First-principles data

1. cubic BAs in F-43m, interstitial N, charge +1: HSE06 (remark: from a small supercell, whose images affect the defect strongly) distance from N to B (the nearest B) 1.38 Å, distance from N to As (the 2 nearest As) 1.85 Å